Simulation summary

CCSD(T)//ωB97X-D3(BJ) predicts that the gas-phase dissociative ionization e⁻ + GeCl(NH2) → GeCl⁺ + NH2 + 2 e⁻ (remark: not checked against measurements) has a thermochemical threshold at 0 K of 11.16 eV.
CCSD(T)//ωB97X-D3(BJ) predicts that the gas-phase dissociative ionization e⁻ + InMe(NH2)2 → InMe(NH2) + NH2⁺ + 2 e⁻ (remark: not checked against measurements) has a thermochemical threshold at 0 K of 14.31 eV.
ωB97M-V//ωB97X-D3(BJ) gives the gas-phase dissociative electron attachment e⁻ + GaH2Ph → GaH2 + Ph⁻ (remark: not checked against measurements) a thermochemical threshold at 0 K of 2.59 eV.
PBE0-D3(BJ)//ωB97X-D3(BJ) predicts that the gas-phase dissociative electron attachment e⁻ + Ir(CNMe) → Ir⁻ + CNMe (CNMe: methyl isocyanide) (remark: not checked against measurements) has a thermochemical threshold at 0 K of 1.43 eV.
CCSD(T)//ωB97X-D3(BJ) predicts that dissociative electron attachment to gas-phase GeHBr yielding GeH⁻ + Br (remark: not checked against measurements) has a thermochemical threshold at 0 K of 2.24 eV.
B2GP-PLYP-D3(BJ)//ωB97X-D3(BJ) gives the gas-phase dissociative ionization e⁻ + SiCl3(OMe) → SiCl2(OMe) + Cl⁺ + 2 e⁻ (remark: not checked against measurements) a thermochemical threshold at 0 K of 17.63 eV.
PBE0-D3(BJ)//ωB97X-D3(BJ) predicts that the gas-phase dissociative electron attachment e⁻ + PH2Ph → PH2 + Ph⁻ (remark: not checked against measurements) has a thermochemical threshold at 0 K of 2.49 eV.
PBE0-D3(BJ)//ωB97X-D3(BJ) gives the gas-phase dissociative electron attachment e⁻ + Mo(NMe2)4 → Mo(NMe2)3 + NMe2⁻ (remark: not checked against measurements) a thermochemical threshold at 0 K of 2.38 eV.
PBE0-D3(BJ)//ωB97X-D3(BJ) gives the dipolar dissociation (DD) channel e⁻ + GaBr2I → I⁻ + [GaBr2]⁺ + e⁻ (gas phase) (remark: not checked against measurements) a thermochemical threshold at 0 K of 7.72 eV.
CCSD(T)//ωB97X-D3(BJ) predicts that dissociative electron attachment to gas-phase WO2H yielding WO2⁻ + H (remark: not checked against measurements; some of this molecule's thresholds have a large triples correction; spin-contaminated) has a thermochemical threshold at 0 K of 1.17 eV.
PBE0-D3(BJ)//ωB97X-D3(BJ) gives the gas-phase ion-pair formation e⁻ + PhCF3 → C7H5F2⁺ (SMILES F[C](F)c1ccccc1) + F⁻ + e⁻ (parent molecule: trifluoromethylbenzene) (remark: not checked against measurements) a thermochemical threshold at 0 K of 8.58 eV.
r²SCAN-D4//ωB97X-D3(BJ) predicts that the gas-phase dissociative ionization e⁻ + c-C4F8 → c-C4F7 + F⁺ + 2 e⁻ (parent molecule: octafluorocyclobutane) has a thermochemical threshold at 0 K of 22.22 eV.